First-principles data

At the rev-vdW-DF2 level, the band of the O-H stretch of hydrogen-bonded OH bonded to Si (the higher in wavenumber of 2 such; one mode per cell) at the reacting site after the step Si-O-H* + HfCl4 → Si-O-HfCl3* + HCl (earlier: SiCl4 binds at O-H and loses Cl as HCl, then H2O replaces the grafted group's Cl with OH, releasing HCl (three times)) on OH-terminated α-cristobalite SiO2(101) with 4.9 single Si-OH groups per nm² (1.6 nm² cell) (remark: not checked against measurements; the product may have lower forms) shows an infrared intensity (per cell, field normal to the surface) of 130 km/mol.